Simulation summary

bare β-Si3N4(0001), surface N atom (bonded to 2 Si, and to Zr of the adsorbate; 0.2 Å below the adsorbate-free surface's top heavy atom; one of 3 alike) beside intact adsorbed Zr(NEtMe)4, coverage 0.67 per nm²; r²SCAN ΔSCF on r²SCAN+rVV10 geometries (remark: its lab check passed, but had no case like this; the surface is metastable, as it has a lower form; partly dissociated, with a bond stretched by over 18%); N 1s binding energy (referenced to the vacuum level of the adsorbate-free surface, calibrated to one measured line): 401.88 eV; N 1s relative binding energy (substrate line set to zero): -0.76 eV; initial-state contribution to the N 1s core-level shift relative to the substrate peak: -0.41 eV; final-state contribution to the N 1s core-level shift relative to the substrate peak: -0.35 eV
SiH2I2 adsorbed on the N(CH3)2-precovered, Si-terminated C54-TiSi2(111) surface (3.7 N(CH3)2/nm²), in-plane cell area 1.36 nm²; RPBE//rev-vdW-DF2 (remark: the same calculation in rev-vdW-DF2 missed its lab check on clean surfaces; it may split as it lands; a pose with a barely broken bond is lower; an adsorbed state may be short-lived; it binds differently on the clean surface); ΔE_ads relative to the clean surface (positive = weaker adsorption): -0.09 eV
Zn_i at the a-SiO2/a-InGaZnO4 interface (model no. 2), 0.7 Å from interface 1 in a-SiO2, bonded to 4 O for q = +2 and to 4 O for q = 0; TASK (remark: one site in one model; a metastable level in HSE06; includes a wider rearrangement of the stack; the same calculation in HSE06 missed its lab check); defect level (+1/0) above E_V of a-InGaZnO4: 1.32 eV
cubic intermetallic AuAl2 (Fm-3m), freestanding [110]-oriented nanowire, 0.47 nm in diameter,, Al3Au per period, 4 atoms in total; PBEsol + non-self-consistent spin-orbit coupling on rescaled r²SCAN geometries (remark: partly reconstructed from the ideal cut); density of states at the Fermi level: 0.472 states/(eV atom)
monoclinic ZrO2 (P21/c), C on O's site next to Cl on O's site, in its lowest form at each charge; r2SCAN (remark: not checked against measurements); min eig(P_ij), elastic dipole tensor, q = -1, E_F − E_VBM = 0 (positive for expansion): 10.2 eV; median eigenvalue of P_ij for q = -1 and E_F = E_v (positive = lattice expansion): 25.5 eV; largest elastic dipole eigenvalue at charge -1, Fermi energy at the valence-band maximum (positive if the lattice expands): 32.4 eV
a-In–Ga–Zn–O with cation ratio In:Ga:Zn = 3:2:1, O atom (bonded to 2 Ga and 2 Zn; to 2 Ga and 1 Zn without the defect; 3.69 Å from the defect) at an O vacancy (charge +2; the missing O was bonded to 1 In and 2 Ga; nearest metals In at 2.3 Å, Ga at 2.3 Å, Ga at 2.4 Å, In at 2.9 Å and In at 3.4 Å); HSE06 on r²SCAN geometries (remark: such values missed their lab check; a learned potential made the glass; includes a lasting rearrangement of the glass); ¹⁷O quadrupole coupling constant (C_Q): 2.87 MHz
organosilicate glass (SiCOH) with one methyl group to three Si (modelled as Si30C10O55H30), reaction Si-O + H2S → Si-SH + H-O of one molecule with one Si-O bond, at one 1.62 Å bond picked as typical, with the attacked Si bonded to 4 O, and the leaving O to 2 Si at an angle of 137° to the bond, at the transition state; r²SCAN+rVV10 (remark: the glass is a bond-switching model; the attacked bond doesn't fully break); net Bader charge of the silicon atom under attack: 3.13 e; atoms-in-molecules (AIM) net charge of the leaving oxygen: -1.53 e; partial charge (Bader) on the molecule's S: -0.52 e; q_Bader(transferred H): 0.57 e
amorphous In-Zn oxide (In:Zn = 5:1), O atom (neighbours Zn at 2.06 Å (which has 4 O), In at 2.17 Å (5 O), In at 2.22 Å (6 O), In at 2.33 Å (5 O); 2.49 Å from the defect) at an O vacancy (charge 0; the missing O was bonded to 3 In and 1 Zn; nearest metals In at 2.1 Å, Zn at 2.1 Å, In at 2.1 Å, In at 2.4 Å and In at 3.8 Å); LAK ΔSCF on r²SCAN geometries (remark: not checked against measurements; a learned potential made the glass; it may ionize in a larger cell); O 1s core-level shift (CLS) from the mean O binding energy in the pristine film: 0.33 eV
alpha-Al2O3 (R-3c), Cl on O's site next to Ga on Al's site, charge 0, spin 1/2, about C1 symmetry; DD-PBE0 on HSE06 geometries (remark: this charge is never the stable one); total net spin on aluminum atoms: 0.02 electrons; total net spin on chlorine atoms: 0.05 electrons; total net spin on gallium atoms: 0.46 electrons; total net spin on oxygen atoms: 0.47 electrons
chlorinated monoclinic HfO2(-111), with 9.2 Cl per nm², ligand transfer Cl* + CF3COOH → CF3COO* + HCl, which hands CF3COO to a top Hf atom (originally bonded to 4 O and 3 Cl), 1.31 nm² cell; rev-vdW-DF2//r²SCAN+rVV10 (remark: not checked against measurements; a far lower form of the product probably exists; includes the strain of a crowded layer); reaction energy before product desorption, relative to the separated reactants: -0.09 eV
adsorbate-free Mo(110), band of the bend of NH bonded to two Mo and N (the higher in wavenumber of 2 such; one mode per cell) at the reacting site after the step N2H4 → NHNH2* + H* (N2H4 dissociates at a bond to H), in-plane cell area of 1.1 nm²; rev-vdW-DF2 (remark: such values missed their lab check in r2SCAN+rVV10; the product may have lower forms); vibrational frequency in the harmonic approximation: 1294 cm-1
tetragonal (P42/nmc) Hf0.5Zr0.5O2 with Be on 3.12% of the cation sites and compensating vacancies on 1.56% of the O sites, clamped to the polar phase's (001) plane at -2% biaxial strain, in its own lowest orientation, one quasi-random Zr16Hf15BeO63 cell; r2SCAN (remark: the same calculation in r2SCAN+rVV10 missed its lab check); relative energy with respect to the ferroelectric Pca2_1 film: 18.1 meV per formula unit
aqueous MoO2(OH)-OMoO2OH + HF2⁻ reaction (Mo–O cleavage, MoO3 cluster model), 4 added explicit waters, c(etchant) = 1 mol/L, via initial addition of the new group to the metal; ωB97M-V/C-PCM//B3LYP-D4 (remark: this method missed its lab check; the metal has fewer neighbors than in many solids, so may react far more easily than its film; the metal may hold too few waters; ωB97M-V's barriers on metals are below measured ones; forms with a further bridge, which can be much lower, were left out); effective activation Gibbs energy at 25 °C (maximum rise above the lowest preceding minimum, reactants included): 37.5 kJ/mol; log10 k (Eyring, per bond, k in s⁻¹, 25 °C, 1 M etchant): 6.2
gaseous Fe(PF3)3, name: tris(trifluorophosphine)iron; binary-encounter-Bethe (BEB) theory on G0W0 levels//ωB97X-D3(BJ) (remark: not checked against measurements); Maxwell-averaged electron ionisation rate coefficient ⟨σv⟩ at T_e = 2 eV: 4.2e-16 m³/s; Maxwell-averaged electron ionisation rate coefficient ⟨σv⟩ at T_e = 3 eV: 2.9e-15 m³/s; Maxwell-averaged electron ionisation rate coefficient ⟨σv⟩ at T_e = 5 eV: 1.9e-14 m³/s; Maxwell-averaged electron ionisation rate coefficient ⟨σv⟩ at T_e = 10 eV: 1.1e-13 m³/s
interstitial O near the interface of amorphous Al2O3 on amorphous InGa3Zn2O8, 3.6 Å into the amorphous Al2O3 from interface 1, bonded to 1 Al + 1 O at charge +1, bonded to 4 Al at charge -2; HSE06 (remark: one site in one model; this method missed its lab check); defect level (0/-2) above E_V of a-Al2O3: 1.84 eV; (0/-2) charge transition level below the CBM of amorphous Al2O3: 3.60 eV
F on O's site in amorphous In-Ga-Zn oxide (In:Ga:Zn = 1:2:1); DD-PBE0 (remark: a learned potential made the glass; not checked against measurements; the sites that gave a value needn't be typical); standard deviation over sites of the Fermi level, counted upwards from the conduction band minimum, at which the ion takes two electrons and parts into a neutral O vacancy and a distant ion (charge +1): 0.25 eV
a-Ga-Zn-O (cation ratio Ga:Zn = 5:1), O atom (bonded to 3 Ga; 2.80 Å from the defect) at an O vacancy (charge +2; the missing O was bonded to 3 Ga; nearest metals Ga at 2.0 Å, Ga at 2.1 Å, Ga at 2.7 Å, Ga at 2.7 Å and Zn at 3.2 Å); LAK on r²SCAN geometries (remark: such values missed their lab check; a learned potential made the glass); ¹⁷O quadrupole coupling constant (C_Q): 5.86 MHz
SiH2(NEt2)2 adsorbed on Si0.5Ge0.5(100), with OH on each dimer's Si and H on its Ge, on alternate sides of the row, coverage 0.41 per nm², intact; RPBE-D3//r²SCAN+rVV10 (remark: not checked against measurements; one random arrangement of the alloy); E_ad (negative values indicate attraction to the surface): -0.81 eV
cyclo[CH2CH2CH2CH2CH2CH2CHCH]* on Ir(100); detailed balance with unit sticking on r²SCAN+rVV10//rev-vdW-DF2 (remark: the same calculation in rev-vdW-DF2 missed its lab check on binding energies); base-10 logarithm of the desorption rate constant in s⁻¹ at 200 °C: -6.9; base-10 logarithm of the desorption rate constant in s⁻¹ at 300 °C: -2.6; base-10 logarithm of the desorption rate constant in s⁻¹ at 400 °C: 0.5
adsorbate-free Pd(111), N atom (in F2N; bonded to 2 F, and to Pd of the surface) of reacted NF3 (split into F2N (on Pd) and F (on Pd)), 0.95 nm⁻² coverage; RPBE ΔSCF on r²SCAN+rVV10 geometries (remark: not checked against measurements; other products may be lower); work-function-corrected N 1s binding energy shift vs. N with 3 bonded F neighbours in NF3 vapour (Φ of the adsorbate-free surface added): -8.16 eV
4H-SiC (P63mc), interstitial Ir, 4H polytype, charge 0, spin 1/2, about C1 symmetry, nucleus: Si with 4 C at 1.77 to 1.89 Å, 1.77 Å from the atom with the most spin; DD-PBE0 on HSE06 geometries (remark: the isotropic part lacks core polarization); ²⁹Si isotropic hyperfine coupling constant: -23.9 MHz; A_dip(²⁹Si) (A∥ = A_iso + 2A_dip): -2.83 MHz
uncovered amorphous InGaZnO4 surface, etch step CHF3(g) → CHF2 (on 1 O) + F (on 1 Ga), with the surface's O-Ga parted (CHF3 breaking its C-F bond), surface area of 1.16 nm² per cell; transition-state theory on rev-vdW-DF2//r²SCAN+rVV10 (remark: not checked against measurements; a lower path may exist; one patch of a glass that a learned potential made); log10 r (r in s⁻¹ per free site) from the gas phase at 1 Torr, 25 °C: -20.1; log10 r (r in s⁻¹ per free site) from the gas phase at 1 Torr, 250 °C: -10.4; log10 r (r in s⁻¹ per free site) from the gas phase at 1 Torr, 600 °C: -5.0; log10(k/s⁻¹) from the adsorbed state at 25 °C: -17.7; log10(k/s⁻¹) from the adsorbed state at 250 °C: -4.6; log10(k/s⁻¹) from the adsorbed state at 600 °C: 2.5
α-cristobalite SiO2(101) with 4.9 single silanols per nm², band of the O-H stretch of weakly hydrogen-bonded OH bonded to Si (the higher in wavenumber of 2 such; 2 modes per cell) at the reacting site before the step O-H* + Si(nPr)Cl3 → O-Si(nPr)Cl2* + HCl, 1.6 nm² cell; PBEsol; ⟨d⟩ of the stretching bonds: 0.979 Å
the reaction N2O* → NO* + N* on Ru(0001) precovered with 1.3 dmpd per nm², 1.59 nm² cell, dmpd: 2,4-dimethylpentadienyl; rev-vdW-DF2 (remark: this method missed its lab check on clean surfaces' barriers; the clean surface's value is doubtful; the clean surface's cell may differ in width); change in apparent activation energy relative to the clean surface, both measured from the gas phase: -0.13 eV